Simulation summary

compound; system; theory; remark; mean optical dielectric constant
Pca2₁ ZrO2 with La on 6.25% and Nb on 6.25% of the cation sites; 0 GPa, Zr28La2Nb2O64 quasirandom supercell, single configuration; DFT-PBEsol; not checked against measurements; 5.60
Mo-doped m-HfO2 (space group P21/c), 12.5% Mo and 6.25% charge-compensating vacancies on the cation sites; 0 GPa, Hf26Mo4O64 quasirandom supercell, single configuration; DFT (LDA); not checked against measurements; 5.38
P21/c HfO2 with 50% of the cations replaced by Zr; 0 GPa, Hf16Zr16O64 quasirandom supercell, single configuration; DFT (LDA); not checked against measurements; 5.14
t-ZrO2:Tb (P42/nmc) with 6.25% Tb on the cation sublattice and 1.56% charge-compensating V_O on the O sublattice; 0 GPa, Zr30Tb2O63 quasirandom supercell, single configuration; DFT-r2SCAN; not checked against measurements; 5.02
P42/nmc Hf0.5Zr0.5O2 containing 12.5 cation% V and compensating cation vacancies on 3.12% of the cation sites; 0 GPa, Zr14Hf13V4O64 quasirandom supercell, single configuration; DFT-PBEsol; "not checked against measurements; the tetragonal cell is distorted, and is tetragonal only on average"; 5.56
P21/c ZrO2 with 12.5% of the cations replaced by Si; 0 GPa, Zr28Si4O64 quasirandom supercell, single configuration; DFT-PBEsol; "not checked against measurements; a more distorted form of the stress-free monoclinic phase is lower"; 5.13
P21/c ZrO2 with 18.8% of the cations replaced by Tm, charge-balanced by O vacancies at 4.69% site concentration; 0 GPa, Zr26Tm6O61 quasirandom supercell, single configuration; DFT-HSE06; "not checked against measurements; the monoclinic phase is strongly distorted"; 4.31
tetragonal (P42/nmc) HfO2 with Gd on 6.25% of the cation sites and compensating vacancies on 1.56% of the O sites; clamped to the polar phase's (001) plane at +3% biaxial strain, in its own lowest orientation, one quasi-random Hf30Gd2O63 cell; DFT-r2SCAN; "not checked against measurements; the tetragonal cell is distorted, and is tetragonal only on average"; 4.48
t-Hf0.5Zr0.5O2:Sm (P42/nmc) with 6.25% Sm on the cation sublattice and 1.56% charge-compensating V_O on the O sublattice; 0 GPa, Hf15Zr15Sm2O63 quasirandom supercell, single configuration; DFT (LDA); not checked against measurements; 5.35
t-Hf0.5Zr0.5O2:Fe (P42/nmc) with 12.5% Fe on the cation sublattice and 3.12% charge-compensating V_O on the O sublattice; 0 GPa, Hf14Zr14Fe4O62 quasirandom supercell, single configuration; DFT-PBEsol; "not checked against measurements; the tetragonal cell is distorted, and is tetragonal only on average"; 5.63
P21/c ZrO2 with 18.8% of the cations replaced by Sm, charge-balanced by O vacancies at 4.69% site concentration; 0 GPa, Zr26Sm6O61 quasirandom supercell, single configuration; DFT-r2SCAN; not checked against measurements; 4.66
Si-doped tetragonal Hf0.5Zr0.5O2 (P42/nmc) with 6.25% of the cation sites substituted; εxx = εyy = -3% referred to the polar phase's (111) plane, this phase's own lowest-energy orientation, one SQS realization, Hf15Zr15Si2O64; DFT-PBEsol; "not checked against measurements; the tetragonal cell is distorted, and is tetragonal only on average"; 5.14
vacancy-compensated Lu-doped Pca2₁ Hf0.5Zr0.5O2, Lu on 18.8% of cation sites and vacancies on 4.69% of O sites; 0 GPa, Hf13Zr13Lu6O61 quasirandom supercell, single configuration; DFT (LDA); "not checked against measurements; the polar phase is strongly distorted"; 5.10
tetragonal (P42/nmc) HfO2 with Si on 12.5% of the cation sites, with the dopants filling adjacent cation planes in turn, normal to the polar phase's b axis; stress-free, Hf28Si4O64 cell; DFT-r2SCAN; not checked against measurements; 4.59
t-HfO2:Gd (P42/nmc) with 12.5% Gd on the cation sublattice and 3.12% charge-compensating V_O on the O sublattice; εxx = εyy = +2% referred to the polar phase's (001) plane, this phase's own lowest-energy orientation, one SQS realization, Hf28Gd4O62; DFT (LDA); "not checked against measurements; the tetragonal cell is distorted, and is tetragonal only on average"; 4.94
sub-stoichiometric tetragonal Hf0.5Zr0.5O2 (P42/nmc) with 3.12% uncompensated vacancies on O sites; 0 GPa, Hf16Zr16O62 quasirandom supercell, single configuration; DFT-r2SCAN; not checked against measurements; 5.33